First-principles data

AlGa2InN6Y2 [P1, triclinic], neutral vacant nitrogen site (site 4 of 6), calculated in a cell of 36 atoms | DFT-PBE | net spin magnetic moment per cell 1 Bohr magnetons | maximum local spin moment 0.070 Bohr magnetons
In4AlAs4Sb [Cm], neutral Sb interstitial, 30-atom cell | DFT-PBEsol (remark: doubtful) | net spin magnetic moment per cell 0.072 Bohr magnetons | maximum local spin moment 0.009 Bohr magnetons
CdHg2Se3 [P3m1, trigonal], neutral vacant mercury site (site 1 of 2), calculated in a cell of 24 atoms | PBE+D4 (remark: doubtful: the moment doesn't fit the electron count, so bands are partly filled on this k-mesh) | net spin magnetic moment per cell 0.696 Bohr magnetons | maximum local spin moment 0.103 Bohr magnetons
MoSe4W [P-6m2, hexagonal], neutral selenium antisite on the tungsten site, calculated in a cell of 24 atoms | PBE0 (remark: doubtful) | net spin magnetic moment per cell 0.500 Bohr magnetons | maximum local spin moment 0.135 Bohr magnetons